Q: What does PW91 give for a selenium atom occupying an arsenic lattice site (Se_As) (site 4 of 6) in GaIn5As6 in Pm, no. 6 (x_Se = 16.7%)?
A: The calculated HOMO-LUMO energy gap ΔE_HL is 0.000 eV.

Q: What does DFT-PBEsol give for neutral lithium in an interstitial position (Li_i) in lead selenide in I4/mmm, no. 139 (+1% biaxial strain in the (001) plane, 32-atom supercell)?
A: The calculated HOMO-LUMO energy gap ΔE_HL is 0.000 eV.

Task: estimate the PBE+D3 result for neutral lithium in an interstitial position (Li_i) in Cu2MgGeTe4 in I-4, no. 82 (32 atoms per supercell).
Answer: calculated HOMO-LUMO energy gap ΔE_HL 0.000 eV

Q: What does DFT-PBE give for neutral interstitial tin (Sn_i) in Sn2Zr2S7Se in Cm, no. 8 (24 atoms per supercell)?
A: The calculated HOMO-LUMO energy gap ΔE_HL is 0.000 eV.

Q: What does DFT-PBE give for a bromine atom occupying a chlorine lattice site (Br_Cl) in Pt2NCl in P-4m2, no. 115 (1 out of 8)?
A: The calculated HOMO-LUMO energy gap ΔE_HL is 0.000 eV.

Task: estimate the SCAN result for a neutral Mo-on-Li antisite (site 5 of 6) in Li6GeMoO8 in P2 (32-atom cell).
Answer: calculated HOMO-LUMO energy gap ΔE_HL 0.790 eV

Task: estimate the hybrid DFT (HSE06) result for a neutral Ga-on-As antisite (next to 1 Ga and 3 In) in In4Ga3As7 in P1 (28-atom cell) (remark: doubtful: the step to a band edge, which was taken from another method's bands, may not hold here).
Answer: calculated HOMO-LUMO energy gap ΔE_HL 0.000 eV

Q: What does DFT-PBE give for a neutral arsenic monovacancy (V_As) (site 1 of 2) in Ga3PAs2 in P3m1, no. 156 (24 atoms per supercell)?
A: The calculated HOMO-LUMO energy gap ΔE_HL is 0.000 eV.